First-principles data

Compound & Symmetry & System & Functional & Remark & Hole mass (harmonic mean over directions) [m_e] \\
\hline
lanthanum bismuth aluminum oxide (LaBiAl2O6) & Fm-3m, no. 225 & on the lattice of LaLuAl2O6 & PBEsol & doubtful & 1.207 \\
MgIn2S2Se2 & C2, no. 5 & - & PBEsol & - & 0.379 \\
LuScSi2O7 & C2, no. 5 & - & WC & - & 3.008 \\
ordered RbCaCl2.5Br0.5 & Cmmm, no. 65 & on the lattice of Cs2Ca2Cl5Br & rev-vdW-DF2 & doubtful & 1.684 \\
K-Ag-Au-Bi compound K4AgAuBi2 & C2/m, no. 12 & - & PBE+D3(BJ) & doubtful & 1.360 \\
BaCaSn2O6 & P4/mmm & - & PBE & doubtful & 2.095 \\
beryllium cadmium oxide (BeCd3O4) & P3m1, no. 156 & - & PBE & doubtful: the gap is so narrow that the bands may be inverted & 0.195 \\
AlPO4 & P63mc, no. 186 & +1.2% biaxial strain in the (0001) plane & PBE+D4 & doubtful & 1.732 \\